Simulation summary

At the MACE-MPA-0+D3(BJ) (machine-learned potential) level, CuAsPCl [P3m1] (remark: without LO-TO splitting) shows a highest optical phonon frequency at Γ of 248 1/cm.